Computed values

Crystal & Space group & Case & Functional & Remark & Result \\
\hline
SrAg₂SeTe & P3m1 & neutral vacancy on the Sr sublattice, 30-atom cell, chemical potentials of the pure elements & PBEsol & - & formation energy 4.42 eV \\
HfZr₃Nb & - & (010)-oriented film, film thickness ~14 Å, plane indexed on the ordered lattice, Ta replacing the outermost Zr atoms & PBEsol & - & mean distance to the nearest neighbour 2.783 Å; height between the outermost atoms 12.92 Å; distance from a replaced site to the nearest atom of the rest of the film 2.568 Å \\
Mo5Se8Te2 & Cm & - & LDA & doubtful: it includes the strain energy of another functional's geometry & formation energy -0.57 eV/atom \\
PdAuSn₆Sb₂ & C2 & - & PBEsol & doubtful & density of states within about 0.2 eV of the Fermi level 0.436 states/eV per atom \\